post-perovskite calcium iridate, at 12 GPa by DFT-PBEsol (remark: doubtful) => DOS within ~0.2 eV of EF 0.599 states/eV per atom, maximum local spin moment 0.177 Bohr magnetons
ordered GaAs₀.₅Sb₀.₅ in R3m, on the lattice of Ga2PSb by DFT-PBE => DOS within ~0.2 eV of EF 0.020 states/eV per atom
HfSTe in P6̄m2 by PBE+D3(BJ) => cell volume per atom 24.5 Å3/atom
Ta2V2Se3STe4, sheet, on the lattice of Ta2Nb2Se3STe4 by DFT-PBE => DOS within ~0.2 eV of EF 0.381 states/eV per atom, spin polarisation in the vicinity of the Fermi level -13.67 %, maximum local spin moment 1.273 Bohr magnetons